| Compound | System | Functional | Longest carbon-carbon bond length in the adsorbate [Å] |
|---|---|---|---|
| Ir(CH2CHCH) on IrSi(011) (axes b < a < c), Si termination, precovered with 2.5 Cl per nm² | 1.57 nm² cell | rev-vdW-DF2 | 1.46 |